First-principles data

near-interface V_C at SiO2/4H-SiC(11-20), 0.7 Å inside the 4H-SiC as measured from interface 1, site with 4 bonds to Si; DFT-HSE06 (remark: one site in one model; includes a wider rearrangement of the stack; not converged with the cell's size; this method missed its lab check); transition level above valence band of 4H-SiC (+2/+1): 1.18 eV; transition level below conduction band of 4H-SiC (+2/+1): 1.96 eV; transition level above valence band of amorphous SiO2 (+2/+1): 3.58 eV; transition level below conduction band of amorphous SiO2 (+2/+1): 3.89 eV
bare monoclinic HfO2(-111), reaction NH3 → NH2* + H* (dissociative adsorption), 1.31 nm² cell; rev-vdW-DF2//r2SCAN+rVV10 (remark: r2SCAN+rVV10 missed its lab check on barriers); activation barrier (from the adsorbed state): 0.65 eV; transition-state energy (relative to the separated reactants): -0.67 eV; reverse barrier: -0.01 eV
interstitial Cl atom beneath the NbSi2(10-12) surface with Si termination, most stable subsurface site within 2.15 Å of the surface, 1.0 Cl per nm²; r2SCAN+rVV10 on rescaled rev-vdW-DF2 geometries (remark: the same calculation in rev-vdW-DF2 missed its lab check on pure metals; a host atom moved far off its site; metastable, as a structure with a displaced host atom lies over 1 eV lower; reference state: a host atom moved far off its site); energy relative to Cl on the surface: 6.99 eV
Ti (titanium) (P6_3/mmc, #194), Ar_i migration; RPBE on rescaled r2SCAN geometries (remark: not checked against measurements); migration barrier for diffusion in three dimensions (without zero-point energy): 0.88 eV; migration barrier for diffusion in three dimensions (with zero-point energy from r2SCAN): 0.86 eV
the gas-phase ligand exchange Ir(acac)(cod) + BCl3 → Ir(cod)Cl + BCl2OC(CH3)(CHC(CH3)(O)), acac: acetylacetonate, cod: 1,5-cyclooctadiene; ωB97M-V//ωB97X-D3(BJ) (remark: not checked against measurements); transition-state enthalpy at 298 K (relative to the separated reactants, singlet path, step 1 of 2): -6.5 kJ/mol
hydrogen-passivated germanium (111) surface, reaction GeH3SiH3(g) + H* → SiH3* + GeH4(g) (exchange with a surface group; the two bonds swap partners) at a surface Ge atom, periodic surface cell, 1.25 nm²; transition-state theory on HSE06-D3(BJ)//r2SCAN+rVV10 (remark: not checked against measurements); log10 of the rate of crossing the barrier in s⁻¹ (from the gas at 1 Torr, per free site, 300 °C): -13.4; log10 of the rate of crossing the barrier in s⁻¹ (from the gas at 1 Torr, per free site, 400 °C): -11.0; log10 of the rate of crossing the barrier in s⁻¹ (from the gas at 1 Torr, per free site, 500 °C): -9.2; log10 of the rate constant of crossing the barrier in s⁻¹ (from the adsorbed state, 300 °C): -5.7; log10 of the rate constant of crossing the barrier in s⁻¹ (from the adsorbed state, 400 °C): -3.0; log10 of the rate constant of crossing the barrier in s⁻¹ (from the adsorbed state, 500 °C): -0.9
α-cristobalite SiO2(101) with 4.9 single silanols per nm², band of the bend of OH bonded to Si (mixed with the Si-O stretch of OH bonded to Si; one mode per cell) at the reacting site before the step O-Hf(C5H5)(NMe2)(OH)* + H2O → O-Hf(C5H5)(OH)2* + HNMe2 (earlier: HfCp(NMe2)3 binds at O-H and loses NMe2 as HNMe2, then H2O replaces the grafted group's NMe2 with OH, releasing HNMe2), 1.6 nm² cell; rev-vdW-DF2 (remark: such values missed their lab check in r2SCAN+rVV10); harmonic wavenumber: 864 cm-1
initially bare monoclinic WO3(001), after replacing 3.7 O per nm² by 2 Br each, 1.08 nm² cell; rev-vdW-DF2//r2SCAN+rVV10; shift of the vacuum level from the unmodified surface (against the potential deep in the slab): -0.10 eV
a-InGaO (In:Ga = 1:5), O atom (bonded to 3 Ga; 2.90 Å from the defect) at an O vacancy (charge 0; the missing O was bonded to 3 Ga; nearest metals Ga at 1.5 Å, Ga at 1.5 Å, Ga at 3.4 Å, Ga at 3.7 Å and Ga at 3.7 Å); DFT-r2SCAN (remark: such values missed their lab check; a learned potential made the glass; includes a lasting rearrangement of the glass); quadrupole coupling C_Q of ¹⁷O: 5.61 MHz; field-gradient asymmetry η: 0.64
unpassivated (001) face of β-Mo2N, ordered monolayer of the carboxylic acid C5H10O2 (R-COOH → RCOO* + ½ H2, R = butyl), coverage 3.69 molecules nm⁻², 2 per surface cell; optB88-vdW on rev-vdW-DF2 geometries (remark: not checked against measurements; r2SCAN+rVV10's magnetism here may be an artefact; noisy by about 0.05 eV); work function of the uncoated surface: 4.15 eV
AlBr2I on Al-terminated D0₂₃-ZrAl3(110); rev-vdW-DF2 (remark: this method missed its lab check on binding energies); harmonic free energy of adsorption at 10 Pa (200 °C): -1.13 eV; harmonic free energy of adsorption at 10 Pa (300 °C): -0.87 eV; harmonic free energy of adsorption at 10 Pa (400 °C): -0.60 eV
hydrogen-terminated silicon (100)-(2×1) with one hydrogen atom at each end of every dimer, band of the C-C stretch of CH3 bonded to C (mixed with the C-C stretch of CH bonded to two C; the higher in wavenumber of 2 such; 2 modes per cell) at the reacting site after the step Si-H* + Ir(acac)3 → Si-Ir(acac)2* + Hacac, supercell cross-section 1.2 nm²; DFT-PBEsol (remark: the product may have lower forms); harmonic wavenumber (intensity-weighted mean): 1268 cm-1